Task: estimate the transition-state theory on HSE06-D3(BJ)//r2SCAN+rVV10 with a ωB97M-V cluster correction result for the reaction Br* + H* → HBr(g) (recombinative desorption) at the two atoms of the upper terrace's last dimer (Ge-Br and Ge-H) on otherwise H-terminated Si(001)-(2×1) with rebonded SB steps (4.73 nm² cell) (remark: r2SCAN+rVV10 missed its lab check on barriers; a lower path may exist; the products lie above the transition state; the saddle may be that of another motion).
Answer: log₁₀ of the first-order rate constant for barrier crossing at 400 °C, in s⁻¹ -1.1, log₁₀ of the first-order rate constant for barrier crossing at 600 °C, in s⁻¹ 2.5, log₁₀ of the first-order rate constant for barrier crossing at 800 °C, in s⁻¹ 4.7 and log₁₀ of the first-order rate constant for barrier crossing at 1000 °C, in s⁻¹ 6.3

Q: What does PBEsol ΔSCF on r2SCAN+rVV10 geometries give for an Al atom (bonded to 2 C and Cl, and to O of the surface) of intact adsorbed AlMe2Cl on a-SiO2 functionalized with OH at 4.1 groups/nm² (coverage 0.69 per nm²) (remark: its lab check passed, but had no case like this; one small patch, and a learned potential made the glass; the surface is metastable, as it has a lower form; its calibration, in a metal, may not carry over)?
A: The Al 2p3/2 core-level binding energy (CLBE, from the surface's pre-adsorption vacuum level, aligned to one measured peak) is 78.72 eV.

Task: estimate the PBEsol ΔSCF on r2SCAN+rVV10 geometries result for a surface O atom (bonded to 3 Ir, and to Al of the adsorbate; 0.1 Å above the adsorbate-free surface's top heavy atom) beside intact adsorbed AlMe2(OiPr) on Ir(111) slab with a p(2×2) array of O adatoms in threefold fcc positions (¼ monolayer) (coverage 0.98 per nm²) (remark: its lab check passed, but had no case like this; at best metastable, as a reacted form is lower).
Answer: binding energy of the O 1s photoemission line (zero at the Fermi level, calibrated using one measured line) 530.79 eV

Q: What does CCSD(T)//ωB97X-D3(BJ) give for the gas-phase dissociative electron attachment e⁻ + ZnBrI → ZnBr + I⁻ (remark: not checked against measurements)?
A: The thermochemical reaction threshold ΔE(0 K) is 0.33 eV.

Task: estimate the ωB97M-V/C-PCM//B3LYP-D4 result for aqueous-phase Si–C bond cleavage by H2O in a SiF3-CH3 cluster model of low-k organosilicate glass (2 further explicit waters, in pure water, an alternative to the lowest path found, associative path) (remark: this method missed its lab check).
Answer: effective activation Gibbs energy at 25 °C (maximum rise above the lowest preceding minimum, reactants included) 170.7 kJ mol⁻¹

Task: estimate the LAK result for RhGe (space group No. 62) (r2SCAN structure, axes b < a < c).
Answer: ballistic-limit conductance per cross-sectional area, current crossing the (111) plane 0.654 ×10¹⁵ S/m²

Q: What does rev-vdW-DF2 give for HNEtMe adsorbed on TiN(111), with a full layer of NH in the places of the next N (coverage 1.08 per nm², intact) (remark: not checked against measurements; an idealized termination)?
A: The adsorption energy E_ads (negative = exothermic) is -0.40 eV.

Task: estimate the RPBE on rescaled rev-vdW-DF2 geometries result for substitutional In at the W site 3.1 Å below the Si-terminated (112) surface of tetragonal WSi2 (remark: the same calculation in rev-vdW-DF2 missed its lab check on pure metals; metastable, as a structure with a displaced host atom lies lower).
Answer: formation energy of substitutional In at the W site relative to InH3(g) − 3/2 H2(g) and W(s) 1.89 eV and segregation energy E_seg with respect to the same type of site at a depth of 5.1 Å (negative if this site is favoured) -0.56 eV

Q: What does r2SCAN+rVV10 give for the reaction N-H* + RuCpEt(CO)2 → N-RuEt(CO)2* + CpH (RuCpEt(CO)2 = dicarbonyl(cyclopentadienyl)(ethyl)ruthenium) at a full inhibitor layer of acetylacetone (enol) (bound by Hacac + NH2* → C5H7O2* + NH3; 3.4 per nm²) on amorphous Si3N4 surface with 4.3 NH2 nm⁻² and 4.3 NH nm⁻² (1.16 nm² cell) (remark: not checked against measurements; from a constrained structure, not a true saddle; its edge-sharing tetrahedra may be unusually reactive; one patch of a glass that a learned potential made; the slab has a lower form)?
A: The ETS relative to the separated reactants is 4.95 eV, the activation barrier from the adsorbed state is 5.62 eV and the change in transition-state energy on inhibition, inhibited minus uninhibited, most favourable site on each surface is 4.09 eV.

Task: estimate the scalar-relativistic PBE0 result for a pair of neutral Fe and La atoms in vacuum (lowest electronic state found, head-on collision, by centre-of-mass energy) (remark: not checked against measurements).
Answer: r_min at 1000 eV 0.623 Å and r_min at 3000 eV 0.4485 Å

Task: estimate the scalar-relativistic Hartree-Fock result for a pair of neutral Cl and K atoms in vacuum (lowest electronic state found, spin-unrestricted) (remark: unlike r2SCAN's).
Answer: twice the total spin projection (2S_z) at 0.7 Å 6, twice the total spin projection (2S_z) at 1.1 Å 2 and twice the total spin projection (2S_z) at 1.5 Å 2

Q: What does DD-PBE0 give for interstitial H in amorphous Ga-Zn oxide (Ga:Zn = 2:1) (remark: a learned potential made the glass; not checked against measurements; leaves out levels buried in the valence band; some of its traps are shallow in r2SCAN, and may ionise in a larger cell)?
A: The standard deviation over sites of the filled Kohn-Sham defect level (charge -1, as a hydroxyl beside two trapped electrons) is 0.50 eV.

Q: What does r2SCAN+rVV10 give for one Ni atom on defect-free freestanding single-layer 1T-TiS2 (where it lands)?
A: The net atomic charge of Ni from Bader analysis is 0.35 e, the Hirshfeld spin population of Ni, N↑ − N↓ is 0.00 Bohr magnetons, the total spin magnetic moment is 0 Bohr magnetons, the nearest-neighbor Ni–S distance is 2.10 Å and the nearest-neighbor Ni–Ti distance is 2.68 Å.

Task: estimate the optB88-vdW//rev-vdW-DF2 result for OH adsorbed on Al/Co-terminated CoAl(110) (0.91 nm² cell) (remark: not checked against measurements; lies above a mixture of thinner and denser layers in rev-vdW-DF2).
Answer: integral formation energy per adsorbate at 6.6 nm⁻², H2O(g)/H2(g) references -0.96 eV and integral formation energy per adsorbate at 8.8 nm⁻², H2O(g)/H2(g) references -0.96 eV

Q: What does HSE06 give for m-phase HfO2 (P21/c), Al dopant at 6.25% of cation sites, O vacancies at 1.56% (charge-compensating) and 3.12% (uncompensated) of O sites (stress-free, one quasi-random Hf30Al2O61 cell) (remark: not checked against measurements)?
A: The mean static relative permittivity at constant strain is 16.7, the orientationally averaged ε∞ is 4.44, the lowest eigenvalue of the clamped static dielectric tensor is 14.3, the intermediate principal low-frequency dielectric constant at constant strain, ionic plus electronic is 17.0 and the largest principal static εr at constant strain is 18.7.

Q: What does RPBE on rescaled r2SCAN geometries give for decohesion at a (111) layer of cadmium atoms substituting for copper in Cu (space group No. 225) (4.52 Cd per nm² or 1 per 4 primitive cells of the plane, neutral cell, cut between atomic planes 2.06 Å apart) (remark: not checked against measurements)?
A: The ideal work of separation to form two relaxed surfaces is 1.592 J m-2.

Q: What does r2SCAN give for amorphous In-Ga-Sn-Zn oxide (In:Ga:Sn:Zn = 2:1:1:2) (remark: a learned potential made the glass; not checked against measurements)?
A: The mean Bader charge on In is 1.95 e, the mean Bader charge on Ga is 1.94 e, the mean Bader charge on Sn is 2.53 e, the mean Bader charge on Zn is 1.32 e and the mean Bader charge on O is -1.30 e.

Task: estimate the r2SCAN-D4/SMD//B3LYP-D4 result for the aqueous SiF3-OSi(OH)2F + HF + H3O⁺ reaction (Si–O cleavage, SiO2 cluster model) (3 further explicit waters, etchant at 1 mol/L, its parts already together, associative path) (remark: this method missed its lab check).
Answer: Gibbs energy change ΔG for forming the prereaction complex from the separated reactants at 25 °C 20.8 kJ mol⁻¹, relative Gibbs energy of TS1 (Si-F bond forming and H transfer, 25 °C, separated reactants taken as zero) 38.5 kJ mol⁻¹, free-energy difference at 25 °C (first intermediate, an adduct, minus separated reactants) 18.4 kJ mol⁻¹, free energy of the second transition state (formation of the Si–O bond) relative to the isolated reactants at 25 °C 42.5 kJ mol⁻¹, ΔG(separated reactants → adduct Int2) at 25 °C 34.8 kJ mol⁻¹ and Gibbs energy of the third reaction intermediate (adduct) minus the summed Gibbs energies of the individual reactants at 25 °C 29.2 kJ mol⁻¹

Q: What does PBEsol give for the band of the Si-H stretch of SiH bonded to Ge and two Si (one mode per cell) at the reacting site before the step SiH4(g) → SiH3* + H* (at two bonded surface atoms (bare Ge and bare Ge)) on otherwise H-terminated Si(110) (1.3 nm² cell)?
A: The harmonic normal-mode frequency is 2061 cm-1.

Q: What does rev-vdW-DF2 with spin-orbit coupling give for a 5-layer stack of WS2 in AbA BcB AbA BcB AbA stacking (sites lettered from the bottom, anions in capitals) (remark: not checked against measurements)?
A: The change in average atomic-site electrostatic potential from layer 1 to layer 2 (numbered from the bottom up) is -50.7 mV, the change in average atomic-site electrostatic potential from layer 2 to layer 3 (numbered from the bottom up) is 59.3 mV, the change in average atomic-site electrostatic potential from layer 3 to layer 4 (numbered from the bottom up) is -59.3 mV and the change in average atomic-site electrostatic potential from layer 4 to layer 5 (numbered from the bottom up) is 50.7 mV.

Q: What does transition-state theory on r2SCAN+rVV10 give for the reaction MoCl5 → MoCl4* + Cl* at a full inhibitor layer of (dimethylamino)trimethylsilane (bound by SiMe3(NMe2) → SiC5H14N* + ½ H2; 1.9 per nm²), less one molecule per cell, on bare Ru(0001) surface (1.57 nm² cell, gas at 10 Pa) (remark: not checked against measurements; other bonds change too; the product can fall back, so it assumes a further step that takes 1 s; with estimated vibrations)?
A: The base-10 logarithm of the per-site net rate in s⁻¹ at 250 °C, assuming no competing reactions is 1.7, the base-10 logarithm of the per-site net rate in s⁻¹ at 400 °C, assuming no competing reactions is 1.5 and the base-10 logarithm of the per-site net rate in s⁻¹ at 550 °C, assuming no competing reactions is 1.3.

Q: What does r2SCAN give for an In atom (neighbours O at 2.06, 2.13, 2.18, 2.32 and 2.43 Å; nearest metal In at 3.18 Å; 6.34 Å from the defect) at an O vacancy (charge +1; the missing O was bonded to 1 In and 3 Zn; nearest metals Zn at 1.7 Å, In at 1.8 Å, Zn at 2.2 Å, Zn at 2.7 Å and In at 3.2 Å) in amorphous In-Zn oxide (In:Zn = 1:2) (remark: a learned potential made the glass; it may ionize in a larger cell; this form is never the stable one in HSE06)?
A: The local s spin magnetization inside the PAW sphere is 0.003 electrons, the p component of the local spin magnetization in the PAW sphere is 0.000 electrons and the local d spin magnetization in the PAW sphere is 0.000 electrons.

Task: estimate the HSE06 result for Nb on Si's site in 4H-SiC (space group P63mc) (on the 2a site with 4 C neighbours at a mean 1.88 Å).
Answer: ZPL energy for hole capture by the 0 charge state 2.09 eV, lattice reorganization energy λ (h⁺ capture, initial q = 0) 0.37 eV, avg. phonon energy (h⁺ capture at q = 0) 86 meV, S (Huang–Rhys, lower bound) for h⁺ capture at q = 0 4.3, classical activation energy for non-radiative capture of a hole by the defect with charge 0 2.01 eV and vertical emission energy for radiative hole capture by the 0 state 1.72 eV

Q: What does ωB97M(2) with measured sublimation enthalpies and rev-vdW-DF2's formation energy of the solid give for the net ALD reaction Ru(CO)5(g) + 6 Al(CH3)3(g) → RuAl6(s) + 18 CH3(g) + 5 CO(g) (remark: the same calculation in ωB97M-V missed its lab check)?
A: The ΔHr at 298 K is 31.83 eV.